First-principles data

HSE06 (relaxed in HSE06) run on amorphous indium germanium oxide (In:Ge = 5:1 in atomic ratio) with interstitial hydrogen, E_F = E_CBM, μ = ½E(H2) (remark: a learned potential made the glass; not checked against measurements) finished: standard deviation over samples of the formation energy at the most stable site, charge +1 = 0.26 eV, std. dev. over samples of E_form at the lowest-energy site (charge -1, hydride sites only at charge -1) = 0.18 eV
HISS run on H interstitial defect in a-In-Ga-Sn-Zn-O (In:Ga:Sn:Zn = 2:1:1:2 at.), E_F = E_CBM, μ = ½E(H2) (remark: a learned potential made the glass; not checked against measurements) finished: standard deviation over samples of the formation energy at the most stable site, charge +1 = 0.25 eV, std. dev. over samples of E_form at the lowest-energy site (charge -1, hydride sites only at charge -1) = 0.36 eV